Formula & Case & Functional & pre-kick mean Cl-Cu bond length to the surface [angstrom] & pre-recoil Bader charge Q$_B$ of the Cl that receives the kick [e] & Mean Bader charge on the bonded Cu neighbors before the kick [e] \\
\hline
initially bare Cu(110), then modified (added Cl: 5.6 per nm²) & recoil ejection of Cl from the surface, kick along the outward normal to the Cl atom, which has 2 Cl-Cu bonds to the surface and is outermost, 0.72 nm² cell at 0 K & r2SCAN & 2.22 & -0.50 & 0.22 \\